Calculated properties

Task: estimate the PBE result for Sn4S5SeTe2 (Cm) (remark: doubtful: it includes the strain energy of another functional's geometry).
Answer: formation energy per atom -0.25 eV per atom